DFT results

rev-vdW-DF2 run on CH₃N(CH₂)CH₂CH₂N(CH₃)CH₃ adsorbed on the Si-terminated CoSi₂(111) surface finished: shortest adsorbate-to-substrate C–Co bond distance = 2.08 Å, shortest adsorbate-to-substrate N–Si bond distance = 1.99 Å, r_max(C–N), adsorbate-internal bonds = 1.52 Å, adsorbate C–C bond length = 1.52 Å
r2SCAN run on amorphous Ga-Zn-O with Ga:Zn = 1:1, O atom (bonded to 1 Ga and 2 Zn; 3.12 Å from the defect) at an O vacancy holding two H (charge 0; as two H on metals; the missing O was bonded to 2 Ga and 1 Zn; nearest metals Ga at 1.8 Å, Zn at 1.9 Å, Ga at 2.2 Å, Zn at 3.2 Å and Ga at 3.2 Å) (remark: not checked against measurements; a learned potential made the glass; with the core hole its sign may differ) finished: ΔE_B(O 1s, initial state) with respect to the pristine-film O average = -0.51 eV, initial-state ΔBE(O 1s) vs. the same atom without the defect = -0.23 eV
ωB97M-V/SMD//B3LYP-D4 run on aqueous hydrolysis of the germanium model compound GeF₃-GeH₃ at the Ge-Ge bond, extra explicit H2O: 3, medium: pure water, mechanism: associative (remark: this method missed its lab check; no saddle was found, so a constrained structure stands in for it) finished: first transition-state free energy referenced to the reactants at infinite separation (germanium–oxygen bond formation, 25 °C) = 27.0 kJ mol⁻¹
LDA run on polar Pca2₁ phase of HfO₂ with 6.25 cat.% Ce, zero pressure, one Hf₃₀Ce₂O₆₄ SQS (remark: not checked against measurements) finished: bulk modulus K (VRH) = 235 GPa, VRH shear modulus = 114 GPa
scalar-relativistic r2SCAN run on an isolated pair of neutral Br and Cs atoms, lowest electronic state found finished: HOMO energy at 0.3 Å = -4.24 eV, HOMO energy at 0.35 Å = -3.16 eV, HOMO energy at 0.4 Å = -3.63 eV, HOMO energy at 0.45 Å = -3.09 eV, HOMO energy at 0.5 Å = -3.93 eV, HOMO energy at 0.6 Å = -3.17 eV
r2SCAN run on amorphous In-Ga-Zn oxide (In:Ga:Zn = 10:1:1), O atom (neighbours In at 2.09 Å (which has 3 O), In at 2.20 Å (5 O), In at 2.27 Å (6 O), In at 2.31 Å (6 O); 3.32 Å from the defect) at an O vacancy (charge +1; the missing O was bonded to 3 In; nearest metals In at 1.7 Å, In at 2.1 Å, In at 2.7 Å, In at 3.0 Å and In at 3.5 Å) (remark: a learned potential made the glass; the structure isn't a minimum in HSE06; this form is never the stable one in HSE06) finished: integrated s spin density within the atom's PAW sphere = 0.004 electrons, p contribution to the atom's net spin in its projector augmented-wave (PAW) sphere = 0.059 electrons
rev-vdW-DF2 run on surface reaction Zn(C₂H₅)(hfac)(ads) → Zn(C₂H₅)(ads) + hfac(ads) on Cu(111), hfac: hexafluoroacetylacetonate finished: r(Zn···O) of the scissile bond in the transition structure = 2.17 Å, imaginary frequency of the transition state (magnitude, rigid slab) = 22 cm-1, transition-state net Bader charge of the adsorbate = -0.44 e, ΔE_ZPE‡ for the forward reaction = -0.01 eV
r2SCAN on r2SCAN+rVV10 geometries run on amorphous SiBCN with 8% H (modelled as Si28B24N54C8H10), reaction B-N + H2O → B-OH + H-N of one molecule with one B-N bond, lowest found in a search over such bonds (remark: barely checked against measurements; the glass is a bond-switching model; this glass's gap and easiest reactions may be those of defects; probably about 0.2 eV too low, to judge by coupled cluster on molecules; the attacked bond doesn't fully break) finished: E(TS) − E(free molecule) − E(empty glass) = -0.05 eV